First-principles data

bare Ru(0001), surface Ru atom (bonded to H and 9 Ru, and to Si of the adsorbate; 0.1 Å above the adsorbate-free surface's top heavy atom; one of 2 alike) beside reacted SiH2(NEt2)2 (split into C8H20N2Si (on Ru) and 2 × H (on Ru)), coverage 0.63 per nm² by RPBE ΔSCF on r²SCAN+rVV10 geometries (remark: its lab check passed, but had no case like this; other products may be lower) -> Ru 3d5/2 core-level binding energy relative to EF (calibrated against one experimental peak) 279.62 eV, Ru 3d5/2 binding energy shift relative to the substrate peak -0.37 eV